{"formula": "reaction Co(tmeda)Cl2(g) + 1/2 (CH3)3CNH2(g) → Co(s) + 5/6 tmeda(g) + 1/2 CH3C(CH2)NH2(g) + 7/12 C2H4(g) + 1/3 HCN(g) + 2 HCl(g)", "case": "tmeda: tetramethylethylenediamine", "xc": "ωB97M-V with measured sublimation enthalpies", "remark": "this method missed its lab check", "reaction enthalpy at 298 K [eV]": 2.90}
{"formula": "reaction MoH2Cp2(g) + 4 SiHCl3(g) → MoSi2(s) + 2 SiCl4(g) + 5 C2H2(g) + H2(g) + 4 HCl(g)", "xc": "CCSD(T) with measured sublimation enthalpies and rev-vdW-DF2's formation energy of the solid", "reaction enthalpy at 298 K [eV]": 10.36}
{"formula": "reaction 2 Ni(acac)2(g) + 7 Al(CH3)3(g) + 13/2 H2(g) → Ni2Al3(s) + 4 Al(acac)(CH3)2(g) + 13 CH4(g)", "case": "acac: acetylacetonate", "xc": "ωB97M(2) with measured sublimation enthalpies and rev-vdW-DF2's formation energy of the solid", "remark": "the same calculation in ωB97M-V missed its lab check", "reaction enthalpy at 298 K [eV]": -18.99}
{"formula": "reaction Ir(EtCp)(cod)(g) + 30 HCOOH(g) → Ir(s) + 45 CO(g) + 51/2 H2(g) + 15 H2O(g)", "case": "cod: 1,5-cyclooctadiene", "xc": "ωB97M(2) with measured sublimation enthalpies", "remark": "the same calculation in ωB97M-V missed its lab check", "reaction enthalpy at 298 K [eV]": 28.65}
{"formula": "the reaction 9 Cu(acac)2(g) + 18 [Al(CH3)2Cl]2(g) → Cu9Al4(s) + 18 Al(acac)Cl2(g) + 14 Al(CH3)3(g) + 30 CH3(g)", "case": "acac: acetylacetonate", "xc": "ωB97M(2) with measured sublimation enthalpies and rev-vdW-DF2's formation energy of the solid", "remark": "the same calculation in ωB97M-V missed its lab check", "reaction enthalpy at 298 K [eV]": 28.74}
{"formula": "reaction Cu(hfac)(cod)(g) + AlH3(N(CH3)3)(g) → Cu(s) + AlH2(hfac)(g) + cod(g) + N(CH3)3(g) + 1/2 H2(g)", "case": "cod: 1,5-cyclooctadiene, hfac: hexafluoroacetylacetonate", "xc": "ωB97M-V with measured sublimation enthalpies", "remark": "this method missed its lab check", "reaction enthalpy at 298 K [eV]": -0.98}
{"formula": "the reaction W(CO)6(g) + Si2H6(g) → WSi2(s) + 6 CO(g) + 3 H2(g)", "xc": "CCSD(T) with measured sublimation enthalpies and rev-vdW-DF2's formation energy of the solid", "reaction enthalpy at 298 K [eV]": 1.04}
{"formula": "the reaction Ru(acac)3(g) + 3 Al(C2H5)3(g) → RuAl(s) + 2 Al(C2H5)2(acac)(g) + 3/4 CHCCCH(g) + 5 C2H4(g) + 2 CO(g) + 21/4 H2(g)", "case": "acac: acetylacetonate", "xc": "ωB97M(2) with measured sublimation enthalpies and rev-vdW-DF2's formation energy of the solid", "remark": "the same calculation in ωB97M-V missed its lab check", "reaction enthalpy at 298 K [eV]": 3.18}
{"formula": "reaction 3 MoO2Br2(g) + 8 HCOOH(g) → Mo(s) + 2 MoOBr3(g) + 8 CO2(g) + 4 H2(g) + 4 H2O(g)", "xc": "ωB97M-V with measured sublimation enthalpies", "remark": "this method missed its lab check", "reaction enthalpy at 298 K [eV]": -2.55}
{"formula": "reaction Ni(acac)2(g) + 5 Al(CH3)3(g) + 2 H2(g) → NiAl3(s) + 2 AlH2(acac)(g) + 15 CH3(g)", "case": "acac: acetylacetonate", "xc": "ωB97M(2) with measured sublimation enthalpies and rev-vdW-DF2's formation energy of the solid", "remark": "the same calculation in ωB97M-V missed its lab check", "reaction enthalpy at 298 K [eV]": 22.27}
{"formula": "reaction Co(tmeda)Cl2(g) + 3 Al(CH3)3(g) → CoAl(s) + 2 AlCl(g) + 13/2 C2H4(g) + 2 HCN(g) + 15/2 H2(g)", "case": "tmeda: tetramethylethylenediamine", "xc": "ωB97M(2) with measured sublimation enthalpies and rev-vdW-DF2's formation energy of the solid", "remark": "the same calculation in ωB97M-V missed its lab check", "reaction enthalpy at 298 K [eV]": 9.97}
{"formula": "the reaction Ru(tmm)(CO)3(g) + HCHO(g) → Ru(s) + CH3CCH(g) + 1/2 C2H2(g) + 4 CO(g) + 3/2 H2(g)", "case": "tmm: trimethylenemethane", "xc": "CCSD(T) with measured sublimation enthalpies", "reaction enthalpy at 298 K [eV]": 3.73}